DFT results

Compound & Space group & Functional & Remark & top zone-centre optical mode [cm⁻¹] \\
\hline
CdSiBr6 & R-3 & r²SCAN+D3(BJ)-ATM & without LO-TO splitting & 302 \\